First-principles data

r²SCAN predicts that C on the Ga sublattice at the As-terminated core of the Frank partial dislocation of vacancy character in cubic gallium arsenide (space group F-43m) (b = 1/3⟨111⟩, line direction ⟨110⟩, stacking fault on (111), lowest-energy core structure found, one defect per 16.0 Å of dislocation line) has a distance from C to its nearest atom (in the bulk, charge +1) of 2.11 Å and a Löwdin charge of C (in the bulk, charge +1) of -0.46 e.